{"compound": "In6 Pt1 Sr2", "space_group": "P-3m1", "method": "r²SCAN", "density of states within about 0.2 eV of the Fermi level [states/eV per atom]": 0.507}